Calculated properties

| formula | symmetry | system | method | remark | result |
|---|---|---|---|---|---|
| *CH$_3$CH(CH$_3$)OH → *CH$_3$CH(CH$_2$)OH + *H on CH$_2$CHCH$_2$*-precovered Mo(110), 2.7 CH$_2$CHCH$_2$* nm⁻² | - | 1.12 nm² cell | harmonic transition-state theory on rev-vdW-DF2 | this method missed its lab check on clean surfaces' barriers; may be too fast, as any rise to the separated fragments isn't counted | log10 of the forward rate constant in s⁻¹ at 200 °C 3.1; log10 of the forward rate constant in s⁻¹ at 300 °C 4.7; log10 of the forward rate constant in s⁻¹ at 400 °C 5.8 |
| zircon-type HfO$_4$Si | - | point defect Ti$_{Hf}$, charge +1, spin 1/2, about C1 symmetry, nucleus: O with 1 Si at 1.61 Å and 2 Hf at 2.11 to 2.26 Å, 2.62 Å from the atom with the most spin | r²SCAN on HSE06 geometries | - | electric quadrupole interaction constant eQV_zz/h of O-17 -2.19 MHz; Voronoi spin population of the atom 0.046 electrons |
| Ti_2/NiAl(110) (clean surface) | - | lowest form found, unreacted with the surface | RPBE | the same calculation in r2SCAN+rVV10 missed its lab check | −E$_{form}$ per atom of the adsorbed cluster, relative to isolated adatoms (positive = stable) 0.13 eV; binding energy of one atom to the rest of the adsorbed cluster, relative to an isolated adatom (positive if bound) 0.25 eV; formation energy per atom with respect to bulk metal 1.10 eV; per-atom atomization energy of the supported cluster, to free atoms and the bare surface 3.72 eV |
| clean bixbyite In$_2$O$_3$(111) surface | - | surface In atom (bonded to 5 O, and to I of the adsorbate; 0.8 Å below the adsorbate-free surface's top heavy atom) beside reacted SiH2I2 (split into H2ISi (on O) and I (on In)), coverage 0.56 per nm² | r²SCAN on r²SCAN+rVV10 geometries | other products may be lower | Bader atomic charge q(In) in the electronic ground state 1.86 e; q$_{Bader}$(In) with the core hole (hole charge included) 2.25 e |
| a Ga vacancy near the interface of pseudomorphic Al0.5Ga0.5N on GaN(0001) | - | 1.6 Å into the GaN from interface 2, the N face, (000-1), of GaN against Al0.5Ga0.5N, at a site bonded to 4 N | DFT-r2SCAN | one site in one model; the same calculation in HSE06 missed its lab check | defect effective U parameter centered on charge state -1 0.40 eV; defect effective U parameter centered on charge state -2 0.45 eV |
| hexagonal La2O3 | P-3m1 | Zr on La's site next to a vacancy of O, in its lowest form at each charge | DFT-r2SCAN | the supercell may bias an open shell's anisotropy; not checked against measurements | lowest principal value of the defect elastic dipole, q = +2, Fermi energy at the valence-band maximum (expansion positive) -13.4 eV; intermediate principal component of the defect elastic dipole in charge state +2, Fermi energy at the valence-band maximum, positive for a defect that expands the host -13.3 eV; largest principal value of the elastic dipole tensor in charge state +2 with the Fermi level at the VBM (positive for lattice expansion) -0.9 eV |
| TiN(111), with a full layer of O in the places of the next N, and H on one O in three | - | reaction O-H* + ZnEt2 → O-ZnEt* + C2H6 (first ligand exchange), 0.93 nm² cell | r²SCAN+rVV10 | this method missed its lab check on barriers | activation energy from the adsorbed state 0.13 eV; TS energy vs. separated reactants -0.66 eV; reverse reaction barrier relative to the adsorbed product state 1.50 eV; ΔE‡_overall, largest rise from any state to a subsequent one, desorption step included 0.33 eV |
| amorphous multicomponent oxide with In, Ga and Zn cations in a mole ratio of 5:1:3 | - | O atom (bonded to 2 In and 2 Zn; 3.28 Å from the defect) at an O vacancy (charge +2; the missing O was bonded to 2 In and 1 Ga; nearest metals In at 1.4 Å, In at 2.5 Å, Zn at 2.9 Å, Ga at 3.0 Å and Zn at 3.3 Å) | LAK on r²SCAN geometries | such values missed their lab check; a learned potential made the glass; includes a lasting rearrangement of the glass | electric quadrupole coupling constant C_Q of the O-17 nucleus -2.31 MHz |
| amorphous Ga-Zn oxide (Ga:Zn = 1:1) | - | Zn atom (bonded to 4 O; 2.49 Å from the defect) at interstitial H (charge -1; as a hydroxyl; nearest metals Zn at 2.4 Å, Zn at 2.4 Å, Zn at 2.5 Å, Zn at 2.6 Å and Ga at 2.7 Å) | LAK on r²SCAN geometries | such values missed their lab check; a learned potential made the glass; metals trap two of the electrons; includes a lasting rearrangement of the glass | ⁶⁷Zn NQCC (C_Q) 19.9 MHz |
| bare Si0.5Ge0.5(100), with buckled dimers (p(2×2)) | - | etch step SF6(g) → 2 F (each on 1 Si) + SF4 (on 1 Ge), where the SF4 is held only through its F, with no bond from its S to the surface (SF6 breaking its S-F bond), 1.22 nm² cell | transition-state theory on rev-vdW-DF2//r²SCAN+rVV10 | not checked against measurements; one random arrangement of the alloy | log₁₀[r(1 Torr, 25 °C)/s⁻¹] for reaction from the gas phase (r per free site) 3.1; log₁₀[r(1 Torr, 250 °C)/s⁻¹] for reaction from the gas phase (r per free site) 3.1; log₁₀[r(1 Torr, 600 °C)/s⁻¹] for reaction from the gas phase (r per free site) 3.4; log₁₀ of the surface reaction rate constant k (s⁻¹) from the adsorbed state at 25 °C 10.0; log₁₀ of the surface reaction rate constant k (s⁻¹) from the adsorbed state at 250 °C 11.3; log₁₀ of the surface reaction rate constant k (s⁻¹) from the adsorbed state at 600 °C 12.0 |
| gaseous SiMe2(OSiH3) | - | name: dimethyl(siloxo)silicon | binary-encounter-Bethe (BEB) theory on Hartree-Fock orbitals with an ωB97M-V threshold | this method missed its lab check | total electron ionization (EI) cross-section maximum 14.2 Å² |
| reaction SiH$_3$Cl* → SiH$_2$Cl* + H* on Si-terminated Mo$_3$Si(110) precovered with 3.7 N(CH$_3$)$_2$ per nm² | - | 1.35 nm² cell | harmonic transition-state theory on r²SCAN+rVV10//rev-vdW-DF2 | the same calculation in rev-vdW-DF2 missed its lab check on clean surfaces' barriers; the layer rearranges into a higher form than its reference, and a lower one may exist; the search may have missed a lower arrangement of the layer | log10 of the reverse rate constant in s⁻¹ at 300 °C, per site at unit coverages 12.9; base-10 logarithm of the reaction probability per incident gas molecule at 300 °C, if not blocked by the layer 0.0 |
| the aqueous cleavage of the Ge-O bond of GeCl(OH)2-OGeH3 (a cluster model of GeO2) by H3PO4 | - | 3 further explicit waters, etchant at 1 mol/L, associative path | ωB97M-V/C-PCM//B3LYP-D4 | this method missed its lab check; the change with temperature is unreliable | log10 of the Eyring rate constant per bond (s⁻¹) at 80 °C and 1 M etchant 6.4; log10 of the Eyring rate constant per bond (s⁻¹) at 160 °C and 1 M etchant 5.5 |
| diamond cubic Si | - | In$_{Si}$-C$_{Si}$ pair, charge 0, spin 1/2, about Cs symmetry, nucleus: In with 1 C at 2.31 Å and 3 Si at 2.56 to 2.61 Å, part of the defect, 2.61 Å from the atom with the most spin | PBEsol on HSE06 geometries | the cell is far too small for this state | Voronoi spin population of the atom 0.037 electrons |
| a shorted capacitor of polar (Pca21) ZrO2 (001) between Mo(110) electrodes | - | 8 cation planes thick, bcc Mo strained to fit the film, abrupt single-domain model, polarization counted from cubic fluorite, with 1 O removed for each outermost cation at its top interface, polarized toward the top interface | RPBE on r²SCAN+rVV10 geometries | not checked against measurements | Φ$_n$(top interface) − Φ$_n$(stoichiometric top interface) -0.85 eV |
| antiparallel bilayer of CdI2-type ZnCl2 on HfS2 midway between AbC AcB and AbC BaC stacking | - | sites lettered from the bottom, anions in capitals, strained to a common lattice | DFT (LDA) | not checked against measurements | energy difference relative to the AbC AcB stacking configuration 15.93 meV per unit cell; interlayer distance between facing atomic planes 3.047 angstrom; dipole potential step (upper vacuum relative to lower vacuum) 109.3 mV |
| aqueous cleavage of the Si-O bond of Si(OH)2-O in the ring Si(OH)2O(SiH2O)4 (a cluster model of SiO2) by HF2⁻ with NH4⁺ | - | 3 further explicit waters, etchant at 1 mol/L, its parts already together, associative path | PBE0-D3(BJ)/SMD//B3LYP-D4 | this method missed its lab check | Gibbs free energy of activation ΔG‡ at 25 °C for the greatest climb from the reactants or any previously reached minimum 45.7 kJ/mol; log10 k (Eyring, per bond, k in s⁻¹, 25 °C, 1 M preassociated etchant) 4.8 |
| H interstitial (H_i) near the interface, o-Hf$_{0.5}$Zr$_{0.5}$O$_2$(100) on a-Al$_2$O$_3$ | - | 2.1 Å into the amorphous Al2O3 from interface 2, bonded to 1 O at charge +1, bonded to 1 Al at charge -1 | TASK | one site in one model; the same calculation in HSE06 missed its lab check | defect effective U parameter centered on charge state 0 -4.05 eV |
| interstitially incorporated Y in amorphous TaB$_2$ | - | relaxed from the largest voids, mean over sites | RPBE on r²SCAN geometries | the same calculation in r2SCAN missed its lab check; a learned potential made the glass; single hops understate the barrier to diffusion | single-hop diffusion barrier, easiest hop 3.43 eV; transition-state solution energy for the easiest hop, relative to bulk yttrium 4.12 eV |
| fcc Ir(111) junction with an H areal density of 3.5 × 10¹⁸ m⁻² between the two Ir leads | - | listed from the bottom up, close-packed rows parallel, the two leads aligned | DFT-r2SCAN | an idealized interface | average Bader charge of H atoms in the interlayer -0.07 e; minimum H-Ir internuclear distance 1.81 angstrom |
| AlN(10$\bar{1}$0) slab with a single H adsorbed on every top-layer N and a single NH$_2$ on every top-layer Al | - | band of the bend of NH bonded to three Al (the highest in wavenumber of 4 such; one mode per cell) at the reacting site after the step N-H* + HfCl4 → N-HfCl3* + HCl, 0.9 nm² cell | DFT-PBEsol | the product may have lower forms | ν̃_harm 1085 cm⁻¹ |
| monoclinic ZrO2 | P21/c | F on O's site next to interstitial F, charge -1, spin 1/2, on the O site with 3 Zr at a mean 2.09 Å, about C1 symmetry, nucleus: Zr with 6 O at 2.13 to 2.30 Å and 2 F at 2.31 to 2.52 Å, with the most spin | r²SCAN on HSE06 geometries | hardly checked against measurements for such a metal; the orbital term is left out, and may be large; the isotropic part lacks core polarization; in a test radical the isotropic part was over 25% off the all-electron value | b(⁹¹Zr) (axial hf coupling, A∥ = a + 2b) -11.9 MHz |
| second transition state in the aqueous cleavage of the Si-H bond of SiH(SiH3)F-H (a cluster model of silicon) by water | - | 3 further explicit waters, in pure water, associative path; at this point: Si-H breaks and H transfer | B3LYP-D4/C-PCM | - | length of the Si–H bond to the leaving group 1.767 angstrom; unsigned wavenumber of the imaginary mode 930 cm⁻¹ |
| alpha-quartz O$_2$Si | - | K$_{i}$-Al$_{Si}$ pair, charge +1, spin 1/2, about C1 symmetry, nucleus: O with 1 Si at 1.67 Å and 1 Al at 1.79 Å, with the most spin | DFT-HSE06 | HSE06, which gave the structure, may spread the hole too far | ¹⁷O hyperfine coupling (A$_{xx}$ + A$_{yy}$ + A$_{zz}$)/3 -46.3 MHz; A$_{dip}$(¹⁷O) (A∥ = A$_{iso}$ + 2A_dip) -92.1 MHz; electric quadrupole interaction constant eQV_zz/h of O-17 -8.60 MHz; η 0.74; Voronoi spin population of the atom 0.574 electrons; s-orbital spin population in the atom's PAW sphere 0.010 electrons |
| reaction HfCp2Cl2* → HfCpCl2* + (Cp)* on Si-terminated HfSi(210) (axes b < c < a) | - | - | rev-vdW-DF2 | this method puts whole depositions too far uphill | reaction energy E$_{rxn}$, non-interacting separate adsorbates -0.86 eV |
| MgSe$_4$Zn$_3$ | P$\bar{4}$3m | point defect Co$_{Mg}$, an ordered alloy, in the growth that favours it most, with chemical potentials relative to the elements of -0.13 eV for Co and -2.42 eV for Mg | r²SCAN with HSE06 band edges | not checked against measurements | E$_f$(q = 0, E$_F$ = E$_{VBM}$) -0.03 eV; E$_f$(q = -1, E$_F$ = E$_{VBM}$) 2.46 eV; formation energy for E$_F$ in the middle of the band gap -0.03 eV |
| solid W(C5H8N2)(CO)5 (C5H8N2 has SMILES Cn1[c-][n+](C)cc1) | - | molecular crystal, space group Cc, 4 formula units per primitive cell, hypothetical packing copied from the Cr analogue | rev-vdW-DF2 | - | density 2.286 g/cc; length of the unique-axis lattice vector 10.297 angstrom; lowest optical phonon frequency ω$_{opt}$(Γ) 25 cm⁻¹ |
| scandium-doped wurtzite Zn$_{0.67}$Mg$_{0.33}$O (12.5% of the cation sites) with 6.25% compensating cation vacancies | - | stress-free, one quasi-random Zn23Mg16Sc6O48 cell, single domain | DFT-r2SCAN | not checked against measurements | second-order elastic constant C11 168 GPa; second-order elastic constant C12 104 GPa; second-order elastic constant C13 87 GPa; second-order elastic constant C33 96 GPa; second-order elastic constant C44 46 GPa |
| HfO$_4$Zr | P2$_1$ | point defect Re$_{Hf}$, an ordered alloy | DFT-r2SCAN | - | closest rhenium–oxygen distance, charge state -5 2.04 angstrom; magnitude of the Re displacement from its lattice site for defect charge -5 0.95 angstrom |
| initially bare Cu(100), after adsorbing 15.8 S per nm² | - | 1.01 nm² cell | rev-vdW-DF2//r²SCAN+rVV10 | a rebuilt layer, which a real surface needn't reach; r2SCAN+rVV10 missed its lab check on level shifts | surface work function 5.59 eV; shift in work function (ΔΦ) caused by the surface modification 0.83 eV |
| protolysis reaction Al(CH$_3$)$_2$Cl(g) + (CH$_3$)$_3$CNH$_2$(g) → Al((CH$_3$)$_3$CNH)(CH$_3$)$_2$(g) + HCl(g) | - | - | ωB97X-D3(BJ) | - | change in entropy from reactants to products at 298 K and 1 bar -35.9 J/(mol K); ΔZPE of reaction -11.1 kJ/mol |
| Rh(cod)(a) → Rh(cyclo[CCH$_2$CH$_2$CHCHCH$_2$CH$_2$CH])(a) + H(a) on the Rh(100) facet | - | cod: 1,5-cyclooctadiene | r²SCAN+rVV10//rev-vdW-DF2 | the same calculation in rev-vdW-DF2 missed its lab check | forward activation barrier from the adsorbed reactant 0.24 eV |